First-principles data

PET-OMat-S (machine-learned potential) run on Nb3Pd4Si4 (Immm) finished: bulk modulus K = 175 GPa
SG4 run on Sn2Si5C6Ge (R3m, #160), P = 5 GPa finished: calculated bandgap = 0.00 eV